Computed values

Crystal  System  Functional  Remark  Result
TiN (100), bare  reaction [C4H9S]* + W(CO)6 → [C4H9S]W(CO)5* + CO at a full inhibitor layer of butanethiol (bound by BuSH → C4H9S* + ½ H2; 5.6 per nm²), 1.78 nm² cell, gas at 10 Pa  transition-state theory on optB88-vdW//r2SCAN+rVV10  not checked against measurements; from a constrained structure, not a true saddle; the reference layer relaxed to a lower form; with estimated vibrations  log10 of the reaction probability per collision (250 °C) -52.7
12-cation-layer free-standing (100) slab of NaCl-type AlN (Fm-3m)  bare  one-shot HSE06 on r2SCAN+rVV10 orbitals and geometries  this method missed its lab check; the k-mesh can miss a band edge  ionisation energy (from the bulk band edge, mean of both faces) 5.41 eV